At the RPBE level, an isolated Ru adatom on W(110) whose top layer contains Si at a fraction of 1/4 (remark: the same calculation in r2SCAN+rVV10 missed its lab check on metal adatoms; the added element's arrangement is assumed) shows an adatom adsorption energy, E_ads = E(slab+atom) − E(slab) − E(atom) of -5.891 eV.